First-principles data

YAu [Cmcm] | PET-OMat-S (machine-learned potential) | G$_{Hill}$: 18.17 GPa | polycrystalline Young's modulus (Hill): 50.69 GPa | ν$_H$: 0.395 | polycrystalline longitudinal elastic wave velocity v$_l$: 3.252 km s⁻¹ | transverse wave speed c$_T$ in a polycrystalline solid: 1.357 km s⁻¹ | Debye temperature from elastic wave velocities: 158.3 K
Ga$_5$N$_2$P$_2$As [C222$_1$] | PBEsol (remark: doubtful: it relaxed to a cell whose proportions differ from the given one's by over 8%) | E$_f$: -0.27 eV/atom
NpB$_2$C [R-3m] | HSE06 | magnetization M: 0.81 μ_B/atom
NbW$_3$Se$_8$ [Imm2] | r2SCAN+D3(BJ) | N(E) within ~0.4 eV of E$_F$: 0.261 states/eV per atom